Formula; System; Functional; Remark; Result
OH-terminated amorphous SiO₂ (4.1 OH nm⁻²); "reaction O-H* + Ir(acac)3 → O-Ir(acac)2* + Hacac (Ir(acac)3 = tris(acetylacetonato)iridium) at a full inhibitor layer of (dimethylamino)trimethylsilane (bound by SiMe3(NMe2) + H* → SiC3H9* + C2H7N; 2.8 per nm²), less one molecule per cell,, 1.45 nm² cell, gas at 10 Pa"; transition-state theory on rev-vdW-DF2//r2SCAN+rVV10; "not checked against measurements; from a constrained structure, not a true saddle; one patch of a glass that a learned potential made; the slab has a lower form; the top may be a constrained point on the way into the layer; with estimated vibrations"; "log10 of the site-normalised net rate (s⁻¹) at 150 °C, parallel reactions not considered -23.6; log10 of the site-normalised net rate (s⁻¹) at 250 °C, parallel reactions not considered -20.0; log10 of the site-normalised net rate (s⁻¹) at 350 °C, parallel reactions not considered -17.5"
clean ruthenium (0001) surface; "reaction HfCp(NMe2)3 → C11H22HfN3* + H* (by C-H scission; HfCp(NMe2)3 = (cyclopentadienyl)tris(dimethylamido)hafnium) at a full inhibitor layer of thiophene (bound by thiophene → C4H4S*; 2.5 per nm²), 1.57 nm² cell, gas at 10 Pa"; transition-state theory on optB88-vdW//r2SCAN+rVV10; "not checked against measurements; assumes that the H is carried off; with estimated vibrations"; "log10 of the site-normalised net rate (s⁻¹) at 150 °C, parallel reactions not considered -2.7; log10 of the site-normalised net rate (s⁻¹) at 250 °C, parallel reactions not considered -3.6; log10 of the site-normalised net rate (s⁻¹) at 350 °C, parallel reactions not considered -4.1"
amorphous Si₃N₄ with 4.3×10¹⁴ cm⁻² NH₂ and 4.3×10¹⁴ cm⁻² NH; reaction N-H* + SiH3(NSi2H6) → N-SiH3* + disilazane, 1.16 nm² cell, gas at 10 Pa; transition-state theory on rev-vdW-DF2//r2SCAN+rVV10; "this method missed its lab check on sticking probabilities; its edge-sharing tetrahedra may be unusually reactive; one patch of a glass that a learned potential made; the slab has a lower form; with estimated vibrations"; "log10 of the site-normalised net rate (s⁻¹) at 150 °C, parallel reactions not considered -5.7; log10 of the site-normalised net rate (s⁻¹) at 250 °C, parallel reactions not considered -4.9; log10 of the site-normalised net rate (s⁻¹) at 350 °C, parallel reactions not considered -4.3; log10 of the site-normalised net rate (s⁻¹) at 450 °C, parallel reactions not considered -3.8"
clean tungsten (110) surface; "reaction Hf(NMe2)4 → C8H23HfN4* + H* (by C-H scission; Hf(NMe2)4 = tetrakis(dimethylamido)hafnium) at a full inhibitor layer of 1,2-ethanedithiol (bound by ethanedithiol → C2H4* + 2 S* + H2; 2.0 per nm²), less one molecule per cell,, 1.48 nm² cell, gas at 10 Pa"; transition-state theory on r2SCAN+rVV10; "not checked against measurements; assumes that the H is carried off; with estimated vibrations"; "log10 of the site-normalised net rate (s⁻¹) at 150 °C, parallel reactions not considered 4.1; log10 of the site-normalised net rate (s⁻¹) at 250 °C, parallel reactions not considered 4.1; log10 of the site-normalised net rate (s⁻¹) at 350 °C, parallel reactions not considered 3.7"
OH-terminated amorphous Al₂O₃ (7.2 OH nm⁻²); "reaction O-H* + Mo(MeCp)(CO)2(NO) → O-Mo(CO)2(NO)* + MeCpH (Mo(MeCp)(CO)2(NO) = dicarbonyl(methylcyclopentadienyl)(nitrosyl)molybdenum) at a full inhibitor layer of bis(dimethylamino)dimethylsilane (bound by SiMe2(NMe2)2 + H* → SiC4H12N* + C2H7N; 1.8 per nm²), less one molecule per cell,, 1.11 nm² cell, gas at 10 Pa"; transition-state theory on HSE06-D3(BJ)//r2SCAN+rVV10; "not checked against measurements; one patch of a glass that a learned potential made; the slab has a lower form; with estimated vibrations"; "log10 of the site-normalised net rate (s⁻¹) at 150 °C, parallel reactions not considered -7.9; log10 of the site-normalised net rate (s⁻¹) at 250 °C, parallel reactions not considered -6.9; log10 of the site-normalised net rate (s⁻¹) at 350 °C, parallel reactions not considered -6.2"
OH-terminated amorphous HfO₂ (6.7 OH nm⁻²); reaction OH* + MeSH → SMe* + H2O (MeSH = methanethiol), 1.19 nm² cell, gas at 10 Pa; transition-state theory on optB88-vdW//r2SCAN+rVV10; "r2SCAN+rVV10 missed its lab check on sticking probabilities; an unconfirmed saddle; one patch of a glass that a learned potential made; the product isn't quite the equation's; the saddle may be that of another motion; with estimated vibrations"; "log10 of the site-normalised net rate (s⁻¹) at 150 °C, parallel reactions not considered 1.8; log10 of the site-normalised net rate (s⁻¹) at 250 °C, parallel reactions not considered 2.1; log10 of the site-normalised net rate (s⁻¹) at 350 °C, parallel reactions not considered 2.2; log10 of the site-normalised net rate (s⁻¹) at 450 °C, parallel reactions not considered 2.1"